An O atom (neighbours Zn at 2.01 Å (which has 4 O), In at 2.11 Å (5 O), In at 2.20 Å (5 O), In at 2.32 Å (4 O); 3.29 Å from the defect) at an O vacancy (charge 0; the missing O was bonded to 3 In; nearest metals In at 1.4 Å, In at 2.1 Å, In at 2.4 Å, In at 3.3 Å and In at 3.3 Å) in amorphous InZnO_x (In/Zn = 2/1) was studied in r²SCAN with a full core hole (remark: such values missed their lab check; a learned potential made the glass), where its O K-edge XANES onset shift (same atom, with defect minus without) equals -0.17 eV and its O K-edge absorption centroid shift relative to the same atom without the defect equals 0.13 eV.